When gaseous TiHCl2 (name: dichlorohydridotitanium) is calculated with binary-encounter-Bethe (BEB) theory on Hartree-Fock orbitals with an ωB97M-V threshold (remark: not checked against measurements; Hartree-Fock's electronic state may differ from DFT's), the Maxwellian-averaged ionization rate coefficient at an electron temperature of 2 eV is 2e-16 m³/s, the Maxwellian-averaged ionization rate coefficient at an electron temperature of 3 eV is 1.8e-15 m³/s, the Maxwellian-averaged ionization rate coefficient at an electron temperature of 5 eV is 1.3e-14 m³/s and the Maxwellian-averaged ionization rate coefficient at an electron temperature of 10 eV is 6.9e-14 m³/s.
We ran binary-encounter-Bethe (BEB) theory on Hartree-Fock orbitals with an ωB97M-V threshold on gaseous InEt3 (name: triethylindium) (remark: not checked against measurements) and found that its Maxwellian-averaged ionization rate coefficient at an electron temperature of 2 eV is 8.1e-16 m³/s, its Maxwellian-averaged ionization rate coefficient at an electron temperature of 3 eV is 5.4e-15 m³/s, its Maxwellian-averaged ionization rate coefficient at an electron temperature of 5 eV is 3.1e-14 m³/s and its Maxwellian-averaged ionization rate coefficient at an electron temperature of 10 eV is 1.5e-13 m³/s.
We ran binary-encounter-Bethe (BEB) theory on Hartree-Fock orbitals with an ωB97M-V threshold on gaseous BH3(PH3) (name: trihydrido(phosphine)boron) (remark: not checked against measurements) and found that its Maxwellian-averaged ionization rate coefficient at an electron temperature of 2 eV is 2.1e-16 m³/s, its Maxwellian-averaged ionization rate coefficient at an electron temperature of 3 eV is 1.9e-15 m³/s, its Maxwellian-averaged ionization rate coefficient at an electron temperature of 5 eV is 1.2e-14 m³/s and its Maxwellian-averaged ionization rate coefficient at an electron temperature of 10 eV is 6.3e-14 m³/s.
We ran binary-encounter-Bethe (BEB) theory on Hartree-Fock orbitals with an ωB97M-V threshold on gaseous ZnHPh (name: hydrido(phenyl)zinc) (remark: not checked against measurements) and found that its Maxwellian-averaged ionization rate coefficient at an electron temperature of 2 eV is 6.3e-16 m³/s, its Maxwellian-averaged ionization rate coefficient at an electron temperature of 3 eV is 4.3e-15 m³/s, its Maxwellian-averaged ionization rate coefficient at an electron temperature of 5 eV is 2.4e-14 m³/s and its Maxwellian-averaged ionization rate coefficient at an electron temperature of 10 eV is 1.1e-13 m³/s.
We ran binary-encounter-Bethe (BEB) theory on Hartree-Fock orbitals with an ωB97M-V threshold on gaseous BeF (name: beryllium monofluoride) (remark: not checked against measurements) and found that its Maxwellian-averaged ionization rate coefficient at an electron temperature of 2 eV is 1.7e-16 m³/s, its Maxwellian-averaged ionization rate coefficient at an electron temperature of 3 eV is 1e-15 m³/s, its Maxwellian-averaged ionization rate coefficient at an electron temperature of 5 eV is 5.1e-15 m³/s and its Maxwellian-averaged ionization rate coefficient at an electron temperature of 10 eV is 2.2e-14 m³/s.
When gaseous HfI(NMe2)3 (name: tris(dimethylamido)iodohafnium) is calculated with binary-encounter-Bethe (BEB) theory on Hartree-Fock orbitals with an ωB97M-V threshold (remark: not checked against measurements; Hartree-Fock's electronic state may differ from DFT's), the Maxwellian-averaged ionization rate coefficient at an electron temperature of 2 eV is 1.5e-15 m³/s, the Maxwellian-averaged ionization rate coefficient at an electron temperature of 3 eV is 9.5e-15 m³/s, the Maxwellian-averaged ionization rate coefficient at an electron temperature of 5 eV is 5.2e-14 m³/s and the Maxwellian-averaged ionization rate coefficient at an electron temperature of 10 eV is 2.4e-13 m³/s.
When gaseous CBr3I (name: tribromoiodomethane) is calculated with binary-encounter-Bethe (BEB) theory on Hartree-Fock orbitals with an ωB97M-V threshold (remark: not checked against measurements), the Maxwellian-averaged ionization rate coefficient at an electron temperature of 2 eV is 7.1e-16 m³/s, the Maxwellian-averaged ionization rate coefficient at an electron temperature of 3 eV is 5.4e-15 m³/s, the Maxwellian-averaged ionization rate coefficient at an electron temperature of 5 eV is 3.2e-14 m³/s and the Maxwellian-averaged ionization rate coefficient at an electron temperature of 10 eV is 1.5e-13 m³/s.
When gaseous InEtCl2 (name: dichloro(ethyl)indium) is calculated with binary-encounter-Bethe (BEB) theory on Hartree-Fock orbitals with an ωB97M-V threshold (remark: not checked against measurements), the Maxwellian-averaged ionization rate coefficient at an electron temperature of 2 eV is 2.6e-16 m³/s, the Maxwellian-averaged ionization rate coefficient at an electron temperature of 3 eV is 2.5e-15 m³/s, the Maxwellian-averaged ionization rate coefficient at an electron temperature of 5 eV is 1.8e-14 m³/s and the Maxwellian-averaged ionization rate coefficient at an electron temperature of 10 eV is 1e-13 m³/s.
When gaseous WF5(NH2) (name: amidopentafluorotungsten) is calculated with binary-encounter-Bethe (BEB) theory on Hartree-Fock orbitals with an ωB97M-V threshold (remark: not checked against measurements; Hartree-Fock's electronic state may differ from DFT's), the Maxwellian-averaged ionization rate coefficient at an electron temperature of 2 eV is 3.9e-17 m³/s, the Maxwellian-averaged ionization rate coefficient at an electron temperature of 3 eV is 4.6e-16 m³/s, the Maxwellian-averaged ionization rate coefficient at an electron temperature of 5 eV is 4.7e-15 m³/s and the Maxwellian-averaged ionization rate coefficient at an electron temperature of 10 eV is 3.8e-14 m³/s.
We ran binary-encounter-Bethe (BEB) theory on Hartree-Fock orbitals with an ωB97M-V threshold on gaseous SnMe3(SiCl3) (name: trimethyl(trichlorosilyl)tin) (remark: not checked against measurements) and found that its Maxwellian-averaged ionization rate coefficient at an electron temperature of 2 eV is 4.9e-16 m³/s, its Maxwellian-averaged ionization rate coefficient at an electron temperature of 3 eV is 4.3e-15 m³/s, its Maxwellian-averaged ionization rate coefficient at an electron temperature of 5 eV is 3e-14 m³/s and its Maxwellian-averaged ionization rate coefficient at an electron temperature of 10 eV is 1.7e-13 m³/s.
We ran binary-encounter-Bethe (BEB) theory on Hartree-Fock orbitals with an ωB97M-V threshold on gaseous GaH(OiPr) (name: hydrido(isopropoxo)gallium) (remark: not checked against measurements) and found that its Maxwellian-averaged ionization rate coefficient at an electron temperature of 2 eV is 4e-16 m³/s, its Maxwellian-averaged ionization rate coefficient at an electron temperature of 3 eV is 2.7e-15 m³/s, its Maxwellian-averaged ionization rate coefficient at an electron temperature of 5 eV is 1.6e-14 m³/s and its Maxwellian-averaged ionization rate coefficient at an electron temperature of 10 eV is 8.4e-14 m³/s.
When gaseous AlFI2 (name: fluorodiiodoaluminium) is calculated with binary-encounter-Bethe (BEB) theory on Hartree-Fock orbitals with an ωB97M-V threshold (remark: not checked against measurements), the Maxwellian-averaged ionization rate coefficient at an electron temperature of 2 eV is 4.9e-16 m³/s, the Maxwellian-averaged ionization rate coefficient at an electron temperature of 3 eV is 3.9e-15 m³/s, the Maxwellian-averaged ionization rate coefficient at an electron temperature of 5 eV is 2.4e-14 m³/s and the Maxwellian-averaged ionization rate coefficient at an electron temperature of 10 eV is 1.1e-13 m³/s.